First-principles data

crystal	symmetry	system	lab value	method	calculated E_gap [eV]
MoC	#194	-	MoC (phase not stated): band gap 0 eV (a metal, no gap)	AM05	0.0
Hf2TiGeO8	#3	+1.5% uniaxial strain along [001]	-	PBEsol+U	3.4
FePt2Ni	#123	+1% uniaxial strain along [001]	-	revPBE	0.0
Ti3V2Si3	#193	-3% biaxial strain in the (10-10) plane	-	PBEsol	0.0
GeSiO4	C2	+1.5% biaxial strain in the (001) plane	-	HSE06@PBE	6.1
CrPd3	#166	on the lattice of CrNi3	-	vdW-DF	0.0
cubic SrZrO3	Pm-3m	-	-	HSE06	4.8
Li2CaGeO4	#121	-0.5% biaxial strain in the (001) plane	-	HSE06@PBE	6.2
SrBaHf2O6	#123	-	-	HSE06@PBE	5.4
NbO2	#141	-1% uniaxial strain along [110]	unstrained NbO2 (I41/a): band gap 0.88 eV	r2SCAN	0.0
cubic SrTiO3	Pm-3m	-	band gap 3.2 eV (298 K)	GW (G₀W₀@PBE)	3.3
CuAu-ordered Ga0.5Al0.5N	-	-	-	HSE06@PBE	4.2